delafossite CuAlO2 (R-3m) by RPA@r2SCAN → E<sub>f</sub> -2.37 eV per atom
CrFePt2 (Pmm2) by r²SCAN (remark: not the ground state) → E<sub>f</sub> -0.27 eV per atom
ScBi (P6<sub>3</sub>/mmc, #194) by LAK (remark: doubtful: it includes the strain energy of another functional's geometry) → E<sub>f</sub> -0.60 eV per atom
TaNbCSe<sub>2</sub>, sheet by PET-OMAD-S (machine-learned potential) (remark: doubtful: it includes the strain energy of another functional's geometry) → E<sub>f</sub> -0.85 eV per atom